Computed values

AlBN2 in R3m by MACE-MPA-0 (machine-learned potential) => ΔEf -0.98 eV per atom
CaFCl in P4/nmm, ε_biax = +1.5% in the (001) plane by MACE-MPA-0 (machine-learned potential) => E_strained − E_unstrained 1.951 meV/atom, average in-plane stress (tensile positive) 1.172 GPa
HfSi2O6 in C2 by DFT-PBE => atomic volume 16.2 Å³/atom
GaAlSeO6 in P-421m by DFT-PBE => atomic volume 9.6 Å³/atom